hexagonal CsNdSe2 in #194
functional: r2SCAN+rVV10
shear modulus of elasticity: 22 GPa
Young's modulus: 55 GPa

Rb3Ta3W13S32 in P-6
functional: r2SCAN+rVV10
shear modulus of elasticity: 23 GPa
Young's modulus: 59 GPa

triclinic K5As4 in #1
functional: r2SCAN+rVV10
shear modulus of elasticity: 7 GPa
Young's modulus: 17 GPa

π-lutetium borate
functional: r²SCAN
shear modulus of elasticity: 109 GPa
Young's modulus: 275 GPa

orthorhombic NaLi2Al3Sb2Te2Br2 in #26
functional: r2SCAN+rVV10
shear modulus of elasticity: 10 GPa
Young's modulus: 27 GPa

KBa4GaAs2Te3 in P21/c
functional: r2SCAN+rVV10
shear modulus of elasticity: 14 GPa
Young's modulus: 36 GPa

rhombohedral Pa2Ni9P in #160
functional: r²SCAN
shear modulus of elasticity: 58 GPa
Young's modulus: 158 GPa

monoclinic PdGeSb in #14
functional: r²SCAN
shear modulus of elasticity: 46 GPa
Young's modulus: 121 GPa

orthorhombic Ba2Ni2Sn3Sb in #51
functional: r²SCAN
shear modulus of elasticity: 30 GPa
Young's modulus: 76 GPa

trigonal ZnCo2N2 in #164
functional: r²SCAN
shear modulus of elasticity: 72 GPa
Young's modulus: 194 GPa

monoclinic Tl(IO3)(SeO4) in #4
functional: r2SCAN+rVV10
shear modulus of elasticity: 11 GPa
Young's modulus: 30 GPa

tetragonal TaRh6In5 in #123
functional: r²SCAN
shear modulus of elasticity: 61 GPa
Young's modulus: 165 GPa

monoclinic LiInHfZrS6 in #15
functional: r2SCAN+rVV10
shear modulus of elasticity: 24 GPa
Young's modulus: 63 GPa

tetragonal Fe5GaB2 in #140
functional: r²SCAN
shear modulus of elasticity: 109 GPa
Young's modulus: 273 GPa

B3AsO6 in Pa-3
functional: r²SCAN
shear modulus of elasticity: 5 GPa
Young's modulus: 13 GPa

rhombohedral LiSrYbAlSbSe2 in #166
functional: r²SCAN
shear modulus of elasticity: 32 GPa
Young's modulus: 79 GPa

Lu4Sn3O12 in P-1
functional: r²SCAN
shear modulus of elasticity: 85 GPa
Young's modulus: 220 GPa

tetragonal Li7CuGa8Te16 in #81
functional: r²SCAN
shear modulus of elasticity: 16 GPa
Young's modulus: 41 GPa

hexagonal Mn2Co8Ir10B in #194
functional: r²SCAN
shear modulus of elasticity: 114 GPa
Young's modulus: 298 GPa

Ti3Zn3C in Fd-3m
functional: r²SCAN
shear modulus of elasticity: 98 GPa
Young's modulus: 239 GPa

rhombohedral CO2 (carbon dioxide) in #167
functional: r2SCAN+rVV10
shear modulus of elasticity: 5 GPa
Young's modulus: 12 GPa
experiment: CO2 (solid, Pa-3): Young's modulus = 13.12 GPa (80 K)

AgCr2As2S4 in R-3m
functional: r²SCAN
shear modulus of elasticity: 18 GPa
Young's modulus: 49 GPa

tetragonal KNi10Si5 in #83
functional: r²SCAN
shear modulus of elasticity: 49 GPa
Young's modulus: 117 GPa

triclinic Zr12Sn2TcSiO32 in #1
functional: r²SCAN
shear modulus of elasticity: 80 GPa
Young's modulus: 209 GPa